Formula, System, Theory, Result
CH4 adsorbed on Al-terminated D023-ZrAl3(110), -, rev-vdW-DF2, zero-point energy change on adsorption 0.02 eV; net Bader charge on the adsorbate -0.03 e; work function change on adsorption (one adsorbate per 1.47 nm²) -0.02 eV; highest harmonic wavenumber of the adsorbate 3053 cm-1
Al(Me-amd)(CH3)2 adsorbed on Al/Cu-terminated θ-CuAl2(101), "Me-amd: N,N'-dimethylacetamidinate", rev-vdW-DF2, zero-point energy change on adsorption 0.04 eV; net Bader charge on the adsorbate -0.23 e; work function change on adsorption (one adsorbate per 1.41 nm²) -0.62 eV; highest harmonic wavenumber of the adsorbate 3074 cm-1
Al(CH3)Cl2(ads) on Ni2Al3(10-11) with Al termination, -, rev-vdW-DF2, zero-point energy change on adsorption 0.01 eV; net Bader charge on the adsorbate -1.25 e; work function change on adsorption (one adsorbate per 1.21 nm²) 0.31 eV; highest harmonic wavenumber of the adsorbate 3012 cm-1
CH3C(CH2)OH adsorbed on Al/Ru-terminated RuAl(110), -, rev-vdW-DF2, zero-point energy change on adsorption -0.03 eV; net Bader charge on the adsorbate -0.56 e; work function change on adsorption (one adsorbate per 1.01 nm²) -0.62 eV; highest harmonic wavenumber of the adsorbate 3428 cm-1